Computed values

Compound  Space group  Case  Method  Remark  Result
manganese germanide Mn5Ge  -  (100)-oriented slab, ≈7-Å-thick layer  PBEsol  doubtful  magnetic moment 0.67 Bohr magnetons per atom
V2WSi2  P4/mbm  -  PBEsol  -  density of states within about 0.2 eV of the Fermi energy 0.826 states/eV per atom; shear modulus (VRH average) 119.9 GPa; isotropic Young's modulus in the Voigt–Reuss–Hill (VRH) scheme 305.1 GPa; C11 397.0 GPa; C12 187.6 GPa; C13 145.1 GPa
MnCoNi2  I4/mmm  -  MEAM (force field)  -  C44 92.44 GPa; ν_H 0.322
CrPO5  P4/n, tetragonal  -  HISS  -  CBM effective mass 2.47 mₑ
Cu4NiAgAl6 intermetallic  I4/mmm, tetragonal  -  r²SCAN  -  mean atomic volume 13.2 Å³ per atom
barium titanium ruthenium oxide Ba2TiRuO6  Cmmm, orthorhombic  Cs-for-Ba substitution, substitution level 1/6  PBEsol  doubtful: it relaxed to a cell whose proportions differ from the given one's by over 8%  density of states within about 0.4 eV of the Fermi energy 0.331 states/eV per atom; DOS spin polarization near E_F 1.60 %; total spin moment per cell 0.885 μB; largest local magnetic moment (spin contribution) 0.555 μB
Mg4IrRh3 intermetallic  R-3m, rhombohedral  Al-for-Mg substitution (next to 3 Ir and 5 Rh), substitution level 1/16  mBEEF  doubtful: it includes the strain energy of another functional's geometry  substitution energy E_sub -1.94 eV
Sc2CS  P6_3/mmc, hexagonal  -  HSE06  doubtful: it includes the strain energy of another functional's geometry  formation enthalpy -1.54 eV per atom
Na2MgZrSe4  P2/m  neutral Zr vacancy, 32-atom cell, from the pure elements  MACE-MPA-0+D3(BJ) (machine-learned potential)  -  defect formation energy 7.55 eV
hafnium zirconium bismuth antimonide HfZrBiSb  P-3m1, trigonal  (11-20) face, 6.2 Å thick  LDA  doubtful: it includes the strain energy of another functional's geometry  surface energy 1.42 J m⁻²
Cs4RuO4  -  (010) film, about 13 Å thick (on the ordered crystal's own axes)  AM05  -  calculated band gap 0.16 eV
Ga8As5Sb3  Pmm2  Ge substituting for As (site 1 of 4), 1 in 10  PBEsol  -  calculated HOMO-LUMO gap 0.000 eV
Y3Co2Ni intermetallic  P4/mmm, tetragonal  (110) face, 9.4 Å thick  PET-OMat-S (machine-learned potential)  -  surface energy 1.13 J m⁻²
PtAg8 intermetallic  I4/mmm, tetragonal  (001) face, 6.0 Å thick  r2SCAN+SOC  doubtful: it includes the strain energy of another functional's geometry  surface energy 1.14 J m⁻²
Ru5Ni3Ir3Co intermetallic  Imm2, orthorhombic  -  r²SCAN  -  mean atomic volume 12.8 Å³ per atom
ZnCdGeO4  Cm, monoclinic  -  rev-vdW-DF2  doubtful: it includes the strain energy of another functional's geometry  formation enthalpy -1.50 eV per atom
Hf5Fe4Pd intermetallic  P4/mmm, tetragonal  (101) face, 6.0 Å thick  HSE06  -  calculated band gap 0.00 eV
barium molybdenum oxide Ba2MoO4  I4/mmm, tetragonal  (001) face, 6.7 Å thick  HSE06  doubtful: the cell, or its vacuum, may be too small for this result  work function Φ 1.29 eV
iridium aluminum fluoride IrAlF6  R-3, rhombohedral  (10-10) face, 4.3 Å thick  PBEsol  -  surface energy 0.66 J m⁻²
hafnium tantalum niobium carbide HfTa4Nb2C7  C2/m, monoclinic  neutral vacant C site (next to 2 Hf, 1 Nb and 3 Ta), 28 atoms per supercell, pure elements as reference  PBEsol  -  defect formation energy 0.76 eV
K3NbSe2Te2  Fmm2  -  r2SCAN+D3(BJ)  -  CBM effective mass 1.02 mₑ
HfRh2Al5 intermetallic  I4/mmm, tetragonal  (100) face, 10.1 Å thick  PBEsol  -  surface energy 2.04 J m⁻²
MgZnSe2  I-42d  -  PET-OMat-S (machine-learned potential)  -  mean atomic volume 25.3 Å³ per atom
In2TeSe  P2/m, monoclinic  -  sX-LDA  -  calculated band gap 0.56 eV
TaNb2W8 intermetallic  C2/m, monoclinic  (110) face, 9.3 Å thick  r2SCAN+rVV10  -  surface energy 4.27 J m⁻²
Ta3W4Cr  P4/mmm  -  PBEsol  -  C33 445.6 GPa; C44 92.25 GPa; ν_H 0.328; longitudinal wave speed c_L in a polycrystal 4.849 km/s; v_t (polycrystal) 2.452 km/s; elastic Debye temperature θ_D 326.2 K
Y4AgZn intermetallic  P4/mmm, tetragonal  (101) face, 10.2 Å thick  optB86b-vdW  -  work function Φ 3.12 eV
ZnCd5S5Se  R3, rhombohedral  -  PBEsol  -  calculated largest spacing between adjacent energy levels near the Fermi level 1.030 eV; calculated HOMO-LUMO gap 1.030 eV
lithium manganese antimonide LiMnSb  P4/nmm, tetragonal  Se-for-Sb substitution, substitution level 1/8  HSE06  -  calculated largest spacing between adjacent energy levels near the Fermi level 1.073 eV; calculated HOMO-LUMO gap 0.000 eV
AgSbH4F2  I4/mmm, tetragonal  -  LDA  doubtful: it includes the strain energy of another functional's geometry  formation enthalpy -0.51 eV per atom
Mg6IrPd2 intermetallic  P-3m1, trigonal  neutral vacant Pd site, 36-atom supercell  AM05  -  density of states within about 0.4 eV of the Fermi energy 0.363 states/eV per atom
WTa2TeS5  Cm, monoclinic  -  PET-MAD-S 1.6 (machine-learned potential)  doubtful: it includes the strain energy of another functional's geometry  energy relative to the composition-weighted average of Ta2WTe6 and Ta2WS6 in their C2/m forms 8.915 meV per atom